Simulation summary

Compound & Space group & Functional & Shortest distance between tantalum and a neighbouring atom [angstrom] \\
\hline
scandium tantalate (ScTaO4) & No. 15 & r²SCAN & 1.876 \\